Calculated properties

* GaPdSc (No. 62): SOGGA mean density of states in a window of roughly ±0.4 eV centred on E_F 0.546 states/eV per atom
* NiIrNb6 (No. 200), Ag_Ir, 1/4 substitution: PBEsol substitution energy E_sub 2.7 eV
* ThCr2Si2-type Fe2TbGe2, (100) facet, film 7.9 angstroms in thickness: BEEF-vdW calculated energy band gap 0.0 eV
* CrW4Ti2Ta (No. 12): r2SCAN mean density of states in a window of roughly ±0.4 eV centred on E_F 1.043 states/eV per atom
* MgCaF4 (No. 15), V_Ca^×, 24-atom cell, μ_i = μ_i(pure element): HSE06 (remark: doubtful: it includes the strain energy of another functional's geometry) formation energy 15.0 eV
* In3Au4Sb3 (No. 156): PBEsol mean density of states in a window of roughly ±0.2 eV centred on E_F 0.388 states/eV per atom
* Sn3TiS8 (No. 156), P_S (site 6 of 8), 1/24 substitution: HSE06+D3(BJ) calculated energy of the lowest unoccupied state relative to the highest occupied state 0.000 eV
* CdSb2O6 (No. 162), As_Sb, 1/6 substitution: LDA (remark: doubtful: it includes the strain energy of another functional's geometry) substitution energy E_sub 0.8 eV
* TiCoGeSi (Pmn21), (100) surface, 5.7 Å film: r2SCAN average nearest-neighbor distance 2.377 angstrom, distance between the top and bottom atomic planes of the slab 4.311 angstrom, shortest interatomic distance 2.218 angstrom
* CaAuBi (Cmc21), Ge substituting for Bi, 1 in 8: r2SCAN mean density of states in a window of roughly ±0.4 eV centred on E_F 0.140 states/eV per atom
* Au3Pt, (110)-oriented film, slab thickness ca. 8 Å, Miller indices {100} in the underlying cubic lattice, Ag substitution at the outermost Au positions: r2SCAN mean density of states in a window of roughly ±0.2 eV centred on E_F 0.375 states/eV per atom
* BiZr2Sc (No. 63), (001) facet, film 8.5 angstroms in thickness: BEEF-vdW mean density of states in a window of roughly ±0.2 eV centred on E_F 1.233 states/eV per atom